First-principles data

We ran r2SCAN+rVV10 on the (100) surface plane of orthorhombic CaPbSnGeTe₄ in Pmmm and found that its γ_surf is 0.3 J/m2.